crystal  space group  theory  remark  enthalpy of formation [eV per atom]
NbMnGa  I4mm  r2SCAN  doubtful: it relaxed to a cell whose proportions differ from the given one's by over 8%  -0.1
BaIn6Al2  P4/mmm, no. 123  HSE06  -  -0.1
Ba4In4AsP3  Pm, no. 6  SG4  doubtful: it includes the strain energy of another functional's geometry  -0.8
TbYIn2Al4  P4/mmm, no. 123  PBEsol  -  -0.4